DFT results

An In atom (bonded to 5 O; 2.53 Å from the defect) at an O vacancy holding one H (charge -1; as H on metal; the missing O was bonded to 2 In and 1 Ga; nearest metals In at 1.6 Å, In at 2.0 Å, In at 2.9 Å, In at 3.5 Å and Ga at 3.5 Å) in low-density amorphous InGaZnO4 (5.24 g/cm³) was studied in DFT-r2SCAN (remark: such values missed their lab check, which had only other elements; a learned potential made the glass; metals trap two of the electrons, and in HSE06 such forms are almost never as stable as charge +1), where its ¹¹⁵In quadrupolar coupling constant C_Q equals -151 MHz and its electric-field-gradient (EFG) asymmetry η equals 0.57.
An In atom (bonded to 6 O at 2.10 to 2.33 Å) in amorphous In-Ga-Zn oxide (In:Ga:Zn = 2:2:1) (defect-free, quenched sample 3) was studied in r2SCAN with semicore states (remark: such values missed their lab check, which had only other elements; a learned potential made the glass), where its ¹¹⁵In quadrupolar coupling constant C_Q equals -160 MHz.
An In atom (bonded to 6 O; to 7 O without the defect; 3.95 Å from the defect) at interstitial H (charge +1; as a hydroxyl; nearest metals In at 2.5 Å, In at 2.7 Å, In at 2.7 Å, Ga at 2.8 Å and Ga at 2.9 Å) in a-InGaO (In:Ga = 3:1) was studied in HSE06 on r2SCAN geometries (remark: such values missed their lab check, which had only other elements; a learned potential made the glass; includes a lasting rearrangement of the glass), where its ¹¹⁵In quadrupolar coupling constant C_Q equals -166 MHz.
Within HSE06 on r2SCAN geometries, an In atom (bonded to 5 O; 2.68 Å from the defect) at interstitial H (charge +1; as a hydroxyl; nearest metals Zn at 2.5 Å, In at 2.7 Å, In at 2.8 Å, In at 3.2 Å and In at 3.2 Å) in a-In–Ga–Zn–O with cation ratio In:Ga:Zn = 2:1:1 (remark: such values missed their lab check, which had only other elements; a learned potential made the glass) is found to have a ¹¹⁵In quadrupolar coupling constant C_Q of -191 MHz.
Within DFT-r2SCAN, an In atom (with a share of the trapped electrons; neighbours O at 2.07, 2.13, 2.14 and 2.40 Å; nearest metal In at 2.85 Å; 2.9 Å from the defect) at interstitial H (charge -1; as a hydroxyl; nearest metals In at 2.7 Å, In at 2.8 Å, In at 2.9 Å, In at 3.0 Å and In at 3.1 Å) in amorphous In2O3 (remark: such values missed their lab check, which had only other elements; a learned potential made the glass; it may ionize in a larger cell; metals trap two of the electrons, and in HSE06 such forms are almost never as stable as charge +1) is found to have a ¹¹⁵In quadrupolar coupling constant C_Q of 342 MHz and an electric-field-gradient (EFG) asymmetry η of 0.35.
Within LAK on r2SCAN geometries, an In atom (bonded to 6 O; 3.48 Å from the defect) at an O vacancy holding one H (charge -1; as H on metal; the missing O was bonded to 4 In; nearest metals In at 1.8 Å, In at 2.0 Å, In at 2.6 Å, In at 2.8 Å and In at 3.4 Å) in a-In–Ga–Zn–O with cation ratio In:Ga:Zn = 4:1:1 (remark: such values missed their lab check, which had only other elements; a learned potential made the glass; it may ionize in a larger cell; metals trap two of the electrons, and in HSE06 such forms are almost never as stable as charge +1) is found to have a ¹¹⁵In quadrupolar coupling constant C_Q of 97 MHz.
Within LAK on r2SCAN geometries, an In atom (bonded to 6 O at 2.11 to 2.39 Å) in a-In–Ga–Zn–O with cation ratio In:Ga:Zn = 3:1:1 (defect-free, melt-quenched sample 4) (remark: such values missed their lab check, which had only other elements; a learned potential made the glass) is found to have a ¹¹⁵In quadrupolar coupling constant C_Q of 248 MHz.
An In atom (bonded to 4 O and 1 H; to 6 O without the defect; 2.12 Å from the defect) at an O vacancy holding one H (charge +1; as H on metal; the missing O was bonded to 3 In; nearest metals In at 1.8 Å, In at 2.1 Å, In at 3.5 Å, In at 3.6 Å and In at 3.6 Å) in a-InZnO (In:Zn = 2:1) was studied in HSE06 on r2SCAN geometries (remark: such values missed their lab check, which had only other elements; a learned potential made the glass; includes a lasting rearrangement of the glass), where its ¹¹⁵In quadrupolar coupling constant C_Q equals -226 MHz.